Simulation summary

At the RPBE//rev-vdW-DF2 level, the reaction SiCl4* → SiCl3* + Cl* on Si-terminated CoSi2(111) precovered with 0.7 iPr-dad per nm² (1.49 nm² cell, iPr-dad: 1,4-diisopropyl-1,4-diazabutadiene) (remark: the clean surface's cell may differ in width; it binds differently on the clean surface) shows an energy of the transition state less that on the clean surface, both relative to the gas of 0.02 eV. At the optB88-vdW//rev-vdW-DF2 level, CH$_{3}$CH(CH$_{3}$)OH* → CH$_{3}$CH(CH$_{2}$)OH* + H* on ethylbenzene-precovered Mo(110) (1.7 molecules/nm²) (1.75 nm² cell, PhEt: ethylbenzene) (remark: the same calculation in rev-vdW-DF2 missed its lab check on clean surfaces' barriers; the search may have missed a lower arrangement of the layer; the clean surface's cell may differ in width) shows an energy of the transition state less that on the clean surface, both relative to the gas of 0.22 eV. At the rev-vdW-DF2 level, the reaction Ru(hfac)2(CO)2* → Ru(hfac)(CO)2* + hfac* on Ru(0001) precovered with 0.6 hfac per nm² (1.59 nm² cell, hfac: hexafluoroacetylacetonate) (remark: this method missed its lab check on clean surfaces' barriers; the clean surface was searched harder than the layer; DFT didn't follow the whole path; the clean surface's value is doubtful; it binds differently on the clean surface) shows an energy of the transition state less that on the clean surface, both relative to the gas of -0.02 eV. At the rev-vdW-DF2 level, the reaction RhCp(CO)2* → Rh(CO)2* + (Cp)* on Rh(211) precovered with 7.9 O per nm² (1.78 nm² cell) (remark: this method missed its lab check on clean surfaces' barriers; the layer rearranges into a higher form than its reference, and a lower one may exist; the clean surface's value is doubtful) shows an energy of the transition state less that on the clean surface, both relative to the gas of 2.96 eV. According to rev-vdW-DF2, the reaction Ir(EtCp)(chd)* + O* → Ir(cyclo[CH2CHCHCHCHCH])(EtCp)* + OH* on Ir(211) precovered with 7.7 O per nm² (1.82 nm² cell, chd: 1,3-cyclohexadiene) (remark: this method missed its lab check on clean surfaces' barriers; the clean surface's cell may differ in width; it binds differently on the clean surface) has an energy of the transition state less that on the clean surface, both relative to the gas of 3.50 eV. According to r2SCAN+rVV10//rev-vdW-DF2, the reaction Ti(N(CH3)2)3(Cp)* → Ti(CH3NCH2)(N(CH3)2)2(Cp)* + H* on Si-terminated C54-TiSi2(111) precovered with 2.8 (Cp) per nm² (1.82 nm² cell) (remark: the same calculation in rev-vdW-DF2 missed its lab check on clean surfaces' barriers; it binds differently on the clean surface) has an energy of the transition state less that on the clean surface, both relative to the gas of 0.58 eV.